Simulation summary

With phonons alone in PBEsol, at 300 K, we obtain for HfH in R-3m an electron MFP at room temperature of 4.0 nm.
Calculations on Ti4C in R-3m with phonons alone in PBEsol, at 300 K yield an electron MFP at room temperature of 3.7 nm.